Computed values

Fe2P-type Pt₂Ge (r2SCAN-relaxed structure) was studied in HSE06, where its ρ₀λ product along a (constant mean free path approximation) equals 28.5 ×10⁻¹⁶ Ω m², its ρ₀λ product along c (constant mean free path approximation) equals 14.6 ×10⁻¹⁶ Ω m² and its ρλ product (constant mean free path, from the direction-averaged conductivity) equals 21.6 ×10⁻¹⁶ Ω m².

CrB-type NbB (crystal structure from r2SCAN, cell edges c, a, b in order of increasing length) was studied in HSE06, where its ρ₀λ product along a (constant mean free path approximation) equals 19.5 ×10⁻¹⁶ Ω m², its (ρ₀λ)_b, constant mean free path equals 13.2 ×10⁻¹⁶ Ω m², its ρ₀λ product along c (constant mean free path approximation) equals 12.8 ×10⁻¹⁶ Ω m² and its ρλ product (constant mean free path, from the direction-averaged conductivity) equals 14.6 ×10⁻¹⁶ Ω m².

L12 ZrRh₃ was studied in PBEsol (remark: not checked against measurements), where its ρ₀λ product (constant mean free path approximation) equals 7.08 ×10⁻¹⁶ Ω m².

Within PBEsol, orthorhombic CaPtSb (space group Pnma) (after r2SCAN structural relaxation, unit cell with b < a < c) is found to have a ρ₀λ product along a (constant mean free path approximation) of 26.1 ×10⁻¹⁶ Ω m², a (ρ₀λ)_b, constant mean free path of 12.8 ×10⁻¹⁶ Ω m², a ρ₀λ product along c (constant mean free path approximation) of 25.6 ×10⁻¹⁶ Ω m² and a ρλ product (constant mean free path, from the direction-averaged conductivity) of 19.3 ×10⁻¹⁶ Ω m².

Cu3Au-type PdCu₃ was studied in RPBE (remark: not checked against measurements), where its ρ₀λ product (constant mean free path approximation) equals 8.54 ×10⁻¹⁶ Ω m².

Within r2SCAN, Zr2NiAs2 (space group P63/mmc) (r2SCAN structure) is found to have a ρ₀λ product along a (constant mean free path approximation) of 46.2 ×10⁻¹⁶ Ω m², a ρ₀λ product along c (constant mean free path approximation) of 44.0 ×10⁻¹⁶ Ω m² and a ρλ product (constant mean free path, from the direction-averaged conductivity) of 45.5 ×10⁻¹⁶ Ω m².

Within TASK, 9R Li (space group R3̄m) (remark: not checked against measurements) is found to have a ρ₀λ product along a (constant mean free path approximation) of 9.89 ×10⁻¹⁶ Ω m², a ρ₀λ product along c (constant mean free path approximation) of 9.67 ×10⁻¹⁶ Ω m² and a direction-averaged ρ₀λ product (constant mean free path approximation) of 9.81 ×10⁻¹⁶ Ω m².

tetragonal Pt₅CdAs (space group P4/mmm) (r2SCAN-relaxed structure) was studied in r2SCAN + SOC, where its ρ₀λ product along a (constant mean free path approximation) equals 16.7 ×10⁻¹⁶ Ω m², its ρ₀λ product along c (constant mean free path approximation) equals 17.2 ×10⁻¹⁶ Ω m² and its ρλ product (constant mean free path, from the direction-averaged conductivity) equals 16.9 ×10⁻¹⁶ Ω m².

Within LAK, orthorhombic YRhGe (space group Pnma) (after r2SCAN structural relaxation, unit cell with b < a < c) is found to have a ρ₀λ product along a (constant mean free path approximation) of 30.0 ×10⁻¹⁶ Ω m², a (ρ₀λ)_b, constant mean free path of 17.0 ×10⁻¹⁶ Ω m², a ρ₀λ product along c (constant mean free path approximation) of 27.4 ×10⁻¹⁶ Ω m² and a ρλ product (constant mean free path, from the direction-averaged conductivity) of 23.3 ×10⁻¹⁶ Ω m².

cubic NiCo₂S₄ (space group Fd3̄m) (r2SCAN-relaxed structure) was studied in LAK, where its ρ₀λ product (constant mean free path approximation) equals 20.3 ×10⁻¹⁶ Ω m².

Within r2SCAN, orthorhombic ScNiP (space group Pnma) (after r2SCAN structural relaxation, unit cell with b < a < c) (remark: its Fermi surface is small, so slight doping could change this greatly) is found to have a ρ₀λ product along a (constant mean free path approximation) of 451 ×10⁻¹⁶ Ω m², a (ρ₀λ)_b, constant mean free path of 169 ×10⁻¹⁶ Ω m², a ρ₀λ product along c (constant mean free path approximation) of 359 ×10⁻¹⁶ Ω m² and a ρλ product (constant mean free path, from the direction-averaged conductivity) of 274 ×10⁻¹⁶ Ω m².

Within HSE06, rhombohedral AgMo₆Se₈ (space group R3̄) (r2SCAN-relaxed structure) is found to have a ρ₀λ product along a (constant mean free path approximation) of 42.9 ×10⁻¹⁶ Ω m², a ρ₀λ product along c (constant mean free path approximation) of 39.4 ×10⁻¹⁶ Ω m² and a ρλ product (constant mean free path, from the direction-averaged conductivity) of 41.7 ×10⁻¹⁶ Ω m².